Simulation summary

A pair made of Ca at the Al position and Mg at the Al position in α-Al2O3 [R-3c] (most stable configuration of each charge state) was studied in HSE06 (remark: not checked against measurements), where its change in formation energy at a hydrostatic volume change of -1.5% (charge 0) equals 438 meV, its change in formation energy at a hydrostatic volume change of +1.5% (charge 0) equals -440 meV, its change in formation energy at -2% biaxial strain in the (001) plane (charge 0) equals 941 meV, its change in formation energy at +2% biaxial strain in the (001) plane (charge 0) equals -985 meV, its change in formation energy at -1% strain under uniaxial stress along [100] in the most favourable orientation (charge 0) equals 118 meV and its change in formation energy at +1% strain under uniaxial stress along [100] in the most favourable orientation (charge 0) equals -230 meV. A pair made of Al at the Hf position and Ta at the Hf position in monoclinic HfO2 (most stable configuration of each charge state) was studied in HSE06 (remark: the supercell may bias an open shell's anisotropy; not checked against measurements), where its change in formation energy at a hydrostatic volume change of -1.5% (charge -1, Fermi level at the valence band top) equals -105 meV, its change in formation energy at a hydrostatic volume change of +1.5% (charge -1, Fermi level at the valence band top) equals 127 meV, its change in formation energy at -2% biaxial strain in the (001) plane (charge -1, Fermi level at the valence band top) equals -436 meV, its change in formation energy at +2% biaxial strain in the (001) plane (charge -1, Fermi level at the valence band top) equals 373 meV, its change in formation energy at -1% strain under uniaxial stress along [100] (charge -1, Fermi level at the valence band top) equals -2 meV and its change in formation energy at +1% strain under uniaxial stress along [100] (charge -1, Fermi level at the valence band top) equals 8 meV.